Computed values

Calculations on AgGe2Te3 (space group C2/m) (C2/m order) with MACE-MPA-0 (machine-learned potential) yield a shear modulus (VRH average) of 20.51 GPa, a Young's modulus E in the Hill approximation of 53.82 GPa, a maximum phonon frequency at Γ (simulation cell) of 146.0 1/cm, an energy per atom referenced to the Immm atomic arrangement of -1.014 meV per atom, an isotropic Poisson ratio (VRH) of 0.312 and an aggregate compressional wave velocity V$_P$ of 3.356 km/s. With PET-OMAD-S (machine-learned potential), we obtain for Ga$_6$Al$_2$As$_5$Sb$_3$ (space group #160) a shear modulus (VRH average) of 32.71 GPa, a Young's modulus E in the Hill approximation of 82.23 GPa, a single-crystal elastic constant C11 of 103.4 GPa, a single-crystal elastic constant C12 of 33.19 GPa, a single-crystal elastic constant C13 of 30.04 GPa and a single-crystal elastic constant C33 of 114.8 GPa.